{"formula": "CaZr6C2", "sg": "P-3m1", "xc": "r²SCAN", "mass density [g/cm3]": 5.47, "energy relative to competing phases [meV atom⁻¹]": 90, "cohesive energy of the solid [eV atom⁻¹]": 6.12, "total DOS at the Fermi energy [per eV per atom]": 0.59}
{"formula": "half-Heusler TiIrSb", "sg": "F-43m", "xc": "DD-RSH-CAM with spin-orbit coupling", "computed minimum direct energy gap less the fundamental gap with the dielectric-dependent range-separated hybrid DD-RSH-CAM [eV]": 0.84}
{"formula": "Nb6O", "sg": "P4_2/mnm", "xc": "r²SCAN", "total magnetic moment per atom [Bohr magnetons per atom]": 0.00}
{"formula": "Hf6C5As2", "sg": "P-3m1", "case": "(0001) surface", "xc": "r2SCAN+rVV10", "work function [eV]": 5.79}